Calculated properties

Compound & System & Functional & Remark & log₁₀ of the equilibrium fractional surface coverage of the undissociated molecule at 250 °C, reactions excluded \\
\hline
methyl-functionalized amorphous SiO2 (model of SiOCH) with 2.8 Si-CH3/nm² and 1.4 OH/nm² & acetone adsorbed, 1.45 nm² slab cell, gas phase at 10 Pa & transition-state theory on r²SCAN+rVV10 & not checked against measurements; one patch of a glass that a learned potential made; the slab may have a lower form & -5.4 \\
bare Ru(0001) & HfCl4 adsorbed on a full inhibitor layer of butylamine (bound by BuNH2 → C4H10N* + ½ H2; 2.5 per nm²), 1.57 nm² cell, gas at 10 Pa & transition-state theory on rev-vdW-DF2//r²SCAN+rVV10 & not checked against measurements; with estimated vibrations & -6.2 \\